solid Ga(C2H6Se)Cl3 (C2H6Se has SMILES C[Se]C), molecular crystal, space group Pbcm, 4 formula units per primitive cell; rev-vdW-DF2; mean r(Ga–Cl) 2.192 angstrom; mean r(Ga–Se) 2.497 angstrom; shortest non-bonded Cl...H distance between molecules 2.76 angstrom; shortest non-bonded Cl...C distance between molecules 3.48 angstrom; nearest Cl–Cl distance between neighbouring molecules 3.54 angstrom; shortest non-bonded Ga...Cl distance between molecules 4.01 angstrom
solid Ga(thf)Cl3, molecular crystal, space group P21/m, 2 formula units per primitive cell; rev-vdW-DF2; mean r(Ga–Cl) 2.166 angstrom; mean r(Ga–O) 1.968 angstrom; shortest non-bonded Cl...H distance between molecules 2.83 angstrom; shortest non-bonded Cl...O distance between molecules 3.18 angstrom; shortest non-bonded C...H distance between molecules 3.09 angstrom; shortest non-bonded Ga...C distance between molecules 3.99 angstrom
solid Ga(C6H15N)Cl3 (C6H15N has SMILES CCN(CC)CC), molecular crystal, space group Pna21, 4 formula units per primitive cell, hypothetical packing copied from the Al analogue, an ordered model of a disordered crystal; rev-vdW-DF2; mean r(Ga–Cl) 2.191 angstrom; mean r(Ga–N) 2.050 angstrom; shortest non-bonded Cl...H distance between molecules 2.73 angstrom; shortest non-bonded C...H distance between molecules 2.83 angstrom; nearest H–H distance between neighbouring molecules 2.31 angstrom; shortest non-bonded Ga...C distance between molecules 4.14 angstrom
solid Ga(iPr-amd)2Cl, molecular crystal, space group C2/c, 2 formula units per primitive cell; rev-vdW-DF2; mean r(Ga–Cl) 2.233 angstrom; mean r(Ga–N) 2.060 angstrom; shortest non-bonded Cl...H distance between molecules 2.77 angstrom; nearest C–C distance between neighbouring molecules 3.34 angstrom; nearest H–H distance between neighbouring molecules 2.22 angstrom; shortest non-bonded Ga...C distance between molecules 4.34 angstrom
solid Ga(dmae)2Cl, molecular crystal, space group Pna21, 4 formula units per primitive cell, an ordered model of a disordered crystal; rev-vdW-DF2; mean r(Ga–Cl) 2.282 angstrom; mean r(Ga–O) 1.871 angstrom; mean r(Ga–N) 2.159 angstrom; nearest H–H distance between neighbouring molecules 2.04 angstrom; shortest non-bonded O...H distance between molecules 2.38 angstrom; shortest non-bonded Cl...H distance between molecules 2.76 angstrom
solid Ga(py)Cl2H, molecular crystal, space group P-1, 4 formula units per primitive cell; rev-vdW-DF2; mean r(Ga–Cl) 2.216 angstrom; mean r(Ga–N) 2.014 angstrom; shortest non-bonded Cl...H distance between molecules 2.70 angstrom; nearest C–C distance between neighbouring molecules 3.36 angstrom; shortest non-bonded Cl...C distance between molecules 3.41 angstrom; nearest Ga–Ga distance between neighbouring molecules 4.05 angstrom
solid Ga(C4H10O)Cl3 (C4H10O has SMILES CCOCC), molecular crystal, space group P21/c, 4 formula units per primitive cell, hypothetical packing copied from the Al analogue; rev-vdW-DF2; mean r(Ga–Cl) 2.167 angstrom; mean r(Ga–O) 1.962 angstrom; nearest Cl–Cl distance between neighbouring molecules 3.38 angstrom; shortest non-bonded Cl...H distance between molecules 2.79 angstrom; nearest H–H distance between neighbouring molecules 2.30 angstrom; shortest non-bonded Ga...C distance between molecules 4.03 angstrom
solid Ga2(NEt2)2(tBu)2Cl2, molecular crystal, space group P-1, 1 formula unit per primitive cell; rev-vdW-DF2; mean r(Ga–Cl) 2.245 angstrom; mean r(Ga–C) 2.006 angstrom; mean r(Ga–N) 2.036 angstrom; nearest H–H distance between neighbouring molecules 2.29 angstrom; shortest non-bonded Cl...H distance between molecules 2.91 angstrom; shortest non-bonded Cl...C distance between molecules 3.57 angstrom